Computed values

At the r2SCAN+rVV10 level, a 2-atom Cu cluster on Si0.5Ge0.5(100)-(2×1), with one H on each dimer atom (remark: this method missed its lab check; reactions weren't searched for, so a lower one may exist) shows a relative energy of the surface-bond-cleaving geometry versus the lowest-lying intact geometry of -0.97 eV.
At the GGA-PBEsol level, 4-atom Ti cluster on clean W$_{2}$N(001) in the tetragonal β-Mo$_{2}$N structure type (remark: the surface is metastable, as it has a lower form; the same calculation in r2SCAN+rVV10 missed its lab check; reactions weren't searched for, so a lower one may exist) shows a relative energy of the surface-bond-cleaving geometry versus the lowest-lying intact geometry of -0.82 eV.
At the r2SCAN+rVV10 level, 6-atom Ta cluster on the Al(111) surface (remark: this method missed its lab check; reactions weren't searched for, so a lower one may exist) shows a relative energy of the surface-bond-cleaving geometry versus the lowest-lying intact geometry of -5.91 eV.
At the r2SCAN+rVV10 level, a 2-atom Sb cluster on Si(111), with one H on each top Si atom (remark: this method missed its lab check; reactions weren't searched for, so a lower one may exist) shows a relative energy of the surface-bond-cleaving geometry versus the lowest-lying intact geometry of -1.60 eV.
According to r2SCAN+rVV10, Ni_5/ML-WSe$_{2}$ (ML = monolayer) (remark: this method missed its lab check; reactions weren't searched for, so a lower one may exist) has a relative energy of the surface-bond-cleaving geometry versus the lowest-lying intact geometry of -3.24 eV.
According to GGA-PBEsol, a supported Rh_6 cluster on bare c-TaN(100) with a distorted substrate (remark: a soft, vacancy-free slab, unlike the real crystal; the same calculation in r2SCAN+rVV10 missed its lab check; reactions weren't searched for, so a lower one may exist) has a relative energy of the surface-bond-cleaving geometry versus the lowest-lying intact geometry of -0.51 eV.
According to r2SCAN+rVV10, a 6-atom Mo cluster on bare C54-TiSi2(001) (remark: the thin slab distorts; the surface is metastable, as it has a lower form; this method missed its lab check; reactions weren't searched for, so a lower one may exist) has a relative energy of the surface-bond-cleaving geometry versus the lowest-lying intact geometry of -2.56 eV.
According to r2SCAN+rVV10, a 5-atom Ta cluster on bare TiC(100) (remark: this method missed its lab check; reactions weren't searched for, so a lower one may exist) has a relative energy of the surface-bond-cleaving geometry versus the lowest-lying intact geometry of -0.07 eV.
At the r2SCAN+rVV10 level, a supported Al_3 cluster on 1L PtSe$_{2}$ (1T polytype) (remark: this method missed its lab check; reactions weren't searched for, so a lower one may exist) shows a relative energy of the surface-bond-cleaving geometry versus the lowest-lying intact geometry of -3.42 eV.
According to r2SCAN+rVV10, a 6-atom Au cluster on Ru(0001), with a full layer of H in fcc hollows (remark: this method missed its lab check; reactions weren't searched for, so a lower one may exist) has a relative energy of the surface-bond-cleaving geometry versus the lowest-lying intact geometry of -0.53 eV.
According to r2SCAN+rVV10, a 2-atom Ru cluster on TiN(111), with a full layer of NH in the places of the next N (remark: an idealized termination; this method missed its lab check; reactions weren't searched for, so a lower one may exist) has a relative energy of the surface-bond-cleaving geometry versus the lowest-lying intact geometry of -1.79 eV.
At the r2SCAN+rVV10 level, a 4-atom Ir cluster on monolayer MoTe2 (remark: this method missed its lab check; reactions weren't searched for, so a lower one may exist) shows a relative energy of the surface-bond-cleaving geometry versus the lowest-lying intact geometry of -2.70 eV.
According to r2SCAN+rVV10, Mo_3 adsorbed on F-covered α-cristobalite SiO$_{2}$(101) (4.9 F/nm²) (remark: this method missed its lab check; reactions weren't searched for, so a lower one may exist) has a relative energy of the surface-bond-cleaving geometry versus the lowest-lying intact geometry of -1.15 eV.
At the r2SCAN+rVV10 level, a supported Ru_2 cluster on 1L HfS$_{2}$ (1T polytype) (remark: this method missed its lab check; reactions weren't searched for, so a lower one may exist) shows a relative energy of the surface-bond-cleaving geometry versus the lowest-lying intact geometry of -1.06 eV.
According to r2SCAN+rVV10, Ru_2/ML-MoS$_{2}$ (ML = monolayer) (remark: this method missed its lab check; reactions weren't searched for, so a lower one may exist) has a relative energy of the surface-bond-cleaving geometry versus the lowest-lying intact geometry of -1.13 eV.
At the GGA-PBEsol level, a 4-atom Ir cluster on bare β-Mo$_{2}$N(001) (remark: the same calculation in r2SCAN+rVV10 missed its lab check; reactions weren't searched for, so a lower one may exist) shows a relative energy of the surface-bond-cleaving geometry versus the lowest-lying intact geometry of -1.53 eV.
At the r2SCAN+rVV10 level, ruthenium cluster (n = 4) on a bare GaN(10-10) substrate (remark: this method missed its lab check; reactions weren't searched for, so a lower one may exist) shows a relative energy of the surface-bond-cleaving geometry versus the lowest-lying intact geometry of 0.03 eV.
At the r2SCAN+rVV10 level, a 2-atom W cluster on bare monoclinic HfO2(-111) (remark: this method missed its lab check; reactions weren't searched for, so a lower one may exist) shows a relative energy of the surface-bond-cleaving geometry versus the lowest-lying intact geometry of -0.37 eV.
At the r2SCAN+rVV10 level, a supported Cu_3 cluster on 1L SnS$_{2}$ (1T polytype) (remark: this method missed its lab check; reactions weren't searched for, so a lower one may exist) shows a relative energy of the surface-bond-cleaving geometry versus the lowest-lying intact geometry of -2.16 eV.
At the r2SCAN+rVV10 level, Cu_3/Ge(100)-p(2×2), clean, asymmetric dimers (remark: this method missed its lab check; reactions weren't searched for, so a lower one may exist) shows a relative energy of the surface-bond-cleaving geometry versus the lowest-lying intact geometry of -0.01 eV.
At the r2SCAN+rVV10 level, W_4 on β-Si$_{3}$N$_{4}$(10-10) (4.5 NH$_{2}$ nm⁻² and 4.5 NH nm⁻²) (remark: this method missed its lab check; reactions weren't searched for, so a lower one may exist) shows a relative energy of the surface-bond-cleaving geometry versus the lowest-lying intact geometry of -0.94 eV.
At the r2SCAN+rVV10 level, a 6-atom Ir cluster on bare NiAl(110) (remark: this method missed its lab check; reactions weren't searched for, so a lower one may exist) shows a relative energy of the surface-bond-cleaving geometry versus the lowest-lying intact geometry of -1.02 eV.